Computed values

[HSE] tetragonal intermetallic ZrTaRh2 [P4/mmm] (remark: without LO-TO splitting): highest-frequency Γ mode without LO–TO splitting = 180 cm-1
[PET-OMAD-S (machine-learned potential)] rhombohedral MgSn3S2Se2 [R-3m] (remark: without LO-TO splitting): highest-frequency Γ mode without LO–TO splitting = 254 cm-1
[r²SCAN] stannite-type Cu2ZnGeSe4, +5.4% shear, axes [001] and [100] (remark: without LO-TO splitting): highest-frequency Γ mode without LO–TO splitting = 267 cm-1
[r²SCAN] trigonal potassium strontium bismuth bromide KSrBiBr6 [P312] (remark: without LO-TO splitting): highest-frequency Γ mode without LO–TO splitting = 155 cm-1